Simulation summary

compound & symmetry & system & method & remark & result \\
\hline
Mg$_2$InPN$_4$ & Pmn2$_1$ & Zn dopant on an In site & r2SCAN with HSE06 band edges & further charges may be stable & no. of unpaired e⁻ (charge 0) 1; no. of unpaired e⁻ (charge -1) 0.00 \\
zinc-blende Si$_{0.5}$Ge$_{0.5}$ & F$\bar{4}$3m & pair made of an interstitial F atom and a Sb dopant on a Si site, ordered alloy structure & HSE06 hybrid DFT & F_i can rearrange into a lower defect & pair binding energy (E$_F$ at midgap, positive means attraction) 0.39 eV; pair binding energy (E$_F$ at the CBM, positive means attraction) 0.39 eV; pair binding energy (neutral defects, positive means attraction) 1.49 eV \\
NaBaPdH3 & P63/mmc & (0001) surface, ending in half a plane of Na over BaPdH3, from the bulk band edges & HSE06 hybrid DFT & - & ionization potential (IP) 2.97 eV \\
Mg$_2$NiCu$_3$ & R$\bar{3}$m & (0001) surface, Mg-terminated, with Ni beneath & r2SCAN meta-GGA & - & WF 3.90 eV \\